Calculated properties

1. Y₃AlVS₇ in #173: r2SCAN and HSE06 wavenumber of the most intense infrared band 259 cm-1, maximum IR mode intensity 1131 km/mol, IR intensity summed over all modes 5717 km/mol, highest polar LO phonon frequency 501 cm-1
2. Rb4In2S5 in P-1: r2SCAN+rVV10 and r2SCAN wavenumber of the most intense infrared band 338 cm-1, maximum IR mode intensity 389 km/mol, IR intensity summed over all modes 2260 km/mol, highest polar LO phonon frequency 367 cm-1
3. CsBO₂ (caesium metaborate) in #167: DFT-r2SCAN wavenumber of the most intense infrared band 1409 cm-1, maximum IR mode intensity 1142 km/mol, IR intensity summed over all modes 2586 km/mol, highest polar LO phonon frequency 1475 cm-1
4. PbReO₄Cl in #31: DFT-r2SCAN wavenumber of the most intense infrared band 867 cm-1, maximum IR mode intensity 1228 km/mol, IR intensity summed over all modes 3738 km/mol, highest polar LO phonon frequency 1007 cm-1
5. MoSi2-type OsAl₂: DFT-r2SCAN wavenumber of the most intense infrared band 257 cm-1, maximum IR mode intensity 1779 km/mol, IR intensity summed over all modes 2403 km/mol, highest polar LO phonon frequency 371 cm-1
6. PrBr3 in P63/m: r2SCAN+rVV10 and r2SCAN wavenumber of the most intense infrared band 128 cm-1, maximum IR mode intensity 212 km/mol, IR intensity summed over all modes 520 km/mol, highest polar LO phonon frequency 190 cm-1
7. NiCoCr4S8 in F-43m: r2SCAN+U and HSE06 wavenumber of the most intense infrared band 324 cm-1, maximum IR mode intensity 2189 km/mol, IR intensity summed over all modes 3812 km/mol, highest polar LO phonon frequency 398 cm-1
8. benitoite-type TlGe₃TaO₉: DFT-r2SCAN wavenumber of the most intense infrared band 732 cm-1, maximum IR mode intensity 3772 km/mol, IR intensity summed over all modes 12616 km/mol, highest polar LO phonon frequency 930 cm-1
9. LiCrP₂O₇ (lithium chromium diphosphate) in #4: r2SCAN+U and HSE06 wavenumber of the most intense infrared band 1104 cm-1, maximum IR mode intensity 1716 km/mol, IR intensity summed over all modes 9369 km/mol, highest polar LO phonon frequency 1262 cm-1
10. Rb₂MoO₄ (dirubidium molybdate) in #12: DFT-r2SCAN wavenumber of the most intense infrared band 832 cm-1, maximum IR mode intensity 755 km/mol, IR intensity summed over all modes 2584 km/mol, highest polar LO phonon frequency 907 cm-1
11. Sr₂Cu₂ZnO₂S₂ in #139: DFT-r2SCAN wavenumber of the most intense infrared band 301 cm-1, maximum IR mode intensity 1357 km/mol, IR intensity summed over all modes 4086 km/mol, highest polar LO phonon frequency 566 cm-1
12. MnC₂O₄·2H₂O in #15: r2SCAN+U+rVV10 and HSE06 wavenumber of the most intense infrared band 3497 cm-1, maximum IR mode intensity 2728 km/mol, IR intensity summed over all modes 10589 km/mol, highest polar LO phonon frequency 3577 cm-1
13. CsMnCl₃·2H₂O in #54: r2SCAN+U and HSE06 wavenumber of the most intense infrared band 3505 cm-1, maximum IR mode intensity 1949 km/mol, IR intensity summed over all modes 6966 km/mol, highest polar LO phonon frequency 3558 cm-1
14. ZrV₂O₇ (zirconium pyrovanadate) in #205: DFT-r2SCAN wavenumber of the most intense infrared band 793 cm-1, maximum IR mode intensity 10957 km/mol, IR intensity summed over all modes 20273 km/mol, highest polar LO phonon frequency 1027 cm-1
15. MgZn₂O₃ in #44: DFT-r2SCAN wavenumber of the most intense infrared band 445 cm-1, maximum IR mode intensity 786 km/mol, IR intensity summed over all modes 2976 km/mol, highest polar LO phonon frequency 638 cm-1
16. changchengite (BiIrS): DFT-r2SCAN wavenumber of the most intense infrared band 167 cm-1, maximum IR mode intensity 253 km/mol, IR intensity summed over all modes 522 km/mol, highest polar LO phonon frequency 329 cm-1
17. Sr₂PdSn₂O₈ in #12: DFT-r2SCAN wavenumber of the most intense infrared band 463 cm-1, maximum IR mode intensity 1979 km/mol, IR intensity summed over all modes 7340 km/mol, highest polar LO phonon frequency 658 cm-1
18. CsAuS in #63: r2SCAN+rVV10 and r2SCAN wavenumber of the most intense infrared band 324 cm-1, maximum IR mode intensity 111 km/mol, IR intensity summed over all modes 260 km/mol, highest polar LO phonon frequency 340 cm-1
19. La2CF2 in P-3m1: DFT-r2SCAN wavenumber of the most intense infrared band 123 cm-1, maximum IR mode intensity 5335 km/mol, IR intensity summed over all modes 6706 km/mol, highest polar LO phonon frequency 503 cm-1
20. CoAuS₂ in #166: DFT-r2SCAN wavenumber of the most intense infrared band 428 cm-1, maximum IR mode intensity 25.6 km/mol, IR intensity summed over all modes 38.6 km/mol, highest polar LO phonon frequency 430 cm-1
21. RbLiSe in #129: r2SCAN+rVV10 and r2SCAN wavenumber of the most intense infrared band 264 cm-1, maximum IR mode intensity 388 km/mol, IR intensity summed over all modes 571 km/mol, highest polar LO phonon frequency 380 cm-1
22. AgMnV₂O₇ in #5: r2SCAN+U and HSE06 wavenumber of the most intense infrared band 751 cm-1, maximum IR mode intensity 3777 km/mol, IR intensity summed over all modes 14183 km/mol, highest polar LO phonon frequency 973 cm-1
23. BaCa2Ti2H14 in I4/mmm: DFT-r2SCAN wavenumber of the most intense infrared band 1150 cm-1, maximum IR mode intensity 8914 km/mol, IR intensity summed over all modes 25451 km/mol, highest polar LO phonon frequency 1483 cm-1
24. RbCeSe₂ in #166: r2SCAN+rVV10 and HSE06 wavenumber of the most intense infrared band 128 cm-1, maximum IR mode intensity 629 km/mol, IR intensity summed over all modes 765 km/mol, highest polar LO phonon frequency 200 cm-1
25. AgNiGaF₆ in #163: r2SCAN+U and HSE06 wavenumber of the most intense infrared band 386 cm-1, maximum IR mode intensity 842 km/mol, IR intensity summed over all modes 1787 km/mol, highest polar LO phonon frequency 540 cm-1
26. Na4UO2(CO3)3 in Cc: DFT-r2SCAN wavenumber of the most intense infrared band 1576 cm-1, maximum IR mode intensity 2156 km/mol, IR intensity summed over all modes 10048 km/mol, highest polar LO phonon frequency 1648 cm-1
27. Sr₅Al₂As₆ in #55: r2SCAN+rVV10 and r2SCAN wavenumber of the most intense infrared band 283 cm-1, maximum IR mode intensity 695 km/mol, IR intensity summed over all modes 3699 km/mol, highest polar LO phonon frequency 340 cm-1
28. PdP₃O₉ in #2: r2SCAN and HSE06 wavenumber of the most intense infrared band 924 cm-1, maximum IR mode intensity 1987 km/mol, IR intensity summed over all modes 12670 km/mol, highest polar LO phonon frequency 1283 cm-1
29. SrAg₂GeS₄ in #23: DFT-r2SCAN wavenumber of the most intense infrared band 388 cm-1, maximum IR mode intensity 329 km/mol, IR intensity summed over all modes 2051 km/mol, highest polar LO phonon frequency 408 cm-1
30. LiMoP2O7 in P21: r2SCAN+U and HSE06 wavenumber of the most intense infrared band 1067 cm-1, maximum IR mode intensity 1488 km/mol, IR intensity summed over all modes 8892 km/mol, highest polar LO phonon frequency 1249 cm-1
31. Cs₂MoS₄ (caesium tetrathiomolybdate) in #62: r2SCAN+rVV10 and r2SCAN wavenumber of the most intense infrared band 484 cm-1, maximum IR mode intensity 398 km/mol, IR intensity summed over all modes 1281 km/mol, highest polar LO phonon frequency 509 cm-1
32. MgV2O6 in C2/m: DFT-r2SCAN wavenumber of the most intense infrared band 562 cm-1, maximum IR mode intensity 3518 km/mol, IR intensity summed over all modes 9202 km/mol, highest polar LO phonon frequency 1068 cm-1